{"compound": "interstitial H defect in the near-interface region of model 2 of the SiO2/Si(001) stack", "system": "7.3 Å into the Si from interface 1, bonded to 2 Si at charge +1, bonded to 1 Si at charge -1", "method": "HSE06", "remark": "one site in one model; a metastable level; its depth differs with its charge; this method missed its lab check", "(0/-1) charge transition level above the Si VBM [eV]": 0.64, "E_CBM(Si) − ε(0/-1) [eV]": 0.48, "0/-1 trap level above the valence band edge of amorphous SiO2 [eV]": 4.39, "(0/-1) charge transition level below the CBM of amorphous SiO2 [eV]": 3.08}